DFT results

Within DFT (LDA), dicobalt carbide (space group Pnnm, No. 58) (-0.75% (001) biaxial strain) is found to have a N(E) within ~0.2 eV of E$_F$ of 0.920 states/eV per atom.

Within DFT (LDA), Y2Sc6C (space group Fm-3m) is found to have a N(E) within ~0.2 eV of E$_F$ of 1.711 states/eV per atom.